At the r2SCAN level, Hf2Zn3Al3 in No. 47 shows a mass density of 8.11 g/cc, a decomposition energy (negative if stable) of -9 meV/atom, a cohesive energy Ec of 3.89 eV per atom and a density of states at the Fermi level of 0.27 per eV per atom.

In the lab, Ti2Rh (phase not stated) shows a density of 6.76 g/cm³. According to r2SCAN, Ti2Rh in No. 139 has a mass density of 7.23 g/cc, a decomposition energy (negative if stable) of -47 meV/atom, a cohesive energy Ec of 5.60 eV per atom and a density of states at the Fermi level of 0.40 per eV per atom.

At the r2SCAN level, Co2Al2Si in P-3m1 shows a mass density of 5.26 g/cc, a decomposition energy (negative if stable) of 31 meV/atom, a cohesive energy Ec of 4.71 eV per atom and a density of states at the Fermi level of 0.59 per eV per atom.

Measurements on BaSm4Si3O12Se (hexagonal, P63/m) find a density of 6.287 g/cm³ (single crystal, 153 K, calculated from X-ray cell). According to r2SCAN, BaSm4Si3O12Se in P63 has a mass density of 6.18 g/cc and a decomposition energy (negative if stable) of 41 meV/atom.